{"formula": "diamond cubic Si", "sg": "Fd-3m", "case": "Au on Si's site next to Sb on Si's site, charge 0, spin 1, about C3v symmetry", "xc": "r2SCAN on HSE06 geometries", "remark": "the ground state is unsure", "total gold spin population [electrons]": 0.34, "total antimony spin population [electrons]": 0.01, "total silicon spin population [electrons]": 1.65}
{"formula": "periclase (MgO)", "case": "Au_Mg, charge +1, spin 1, about Oh symmetry", "xc": "r2SCAN on HSE06 geometries", "total gold spin population [electrons]": 0.89, "total magnesium spin population [electrons]": 0.02, "total oxygen spin population [electrons]": 1.09}